Computed values

* clean amorphous InGaZnO4 surface, surface Ga atom (bonded to 4 O, and to S of the adsorbate; 1.7 Å below the adsorbate-free surface's top heavy atom) beside intact adsorbed H2S, 0.86 nm⁻² coverage: r²SCAN+rVV10 (remark: one small patch, and a learned potential made the glass; at best metastable, as a reacted form is lower) shortest Ga-O bond distance 1.84 angstrom, length of the longest gallium–oxygen bond 2.07 angstrom, Ga(surface)-S(adsorbate) bond distance 2.60 angstrom
* bare β-Ga2O3(010), surface Ga atom (bonded to 3 O, and to O of the adsorbate; 0.1 Å below the adsorbate-free surface's top heavy atom) beside reacted hexafluoroacetylacetone (enol) (split into C5HF6O2 (on Ga and O) and H (on O)), coverage 0.73 per nm²: r²SCAN+rVV10 (remark: the surface is metastable, as it has a lower form; other products may be lower) shortest Ga-O bond distance 1.82 angstrom, length of the longest gallium–oxygen bond 1.87 angstrom, Ga(surface)-O(adsorbate) bond distance 1.83 angstrom